We ran r2SCAN on interstitial Ga diffusion in hexagonal tantalum disilicide (TaSi2) [#180] and found that its magnetic moment of Ga (at the transition state) is 0 μB, its relaxation volume (at the transition state) is 19.6 Å³, its shortest Ga-Si distance (at the transition state) is 2.25 Å and its shortest Ga-Ta distance (at the transition state) is 2.52 Å.